1. Pt4SSe4Te3 (Cm), V_Pt^{×} (next to 5 Se and 1 Te), 24 atoms/cell: r²SCAN+rVV10 density of states N(E) averaged over approximately EF ± 0.4 eV 0.319 states/eV per atom